Compound; Method; Remark; E_seg relative to the same defect in bulk CuAl2 (negative = bound) [eV]
diffusion of the Al vacancy along the Σ5 (310)[001] symmetric tilt grain boundary in θ-CuAl2; r2SCAN; not checked against measurements; -0.83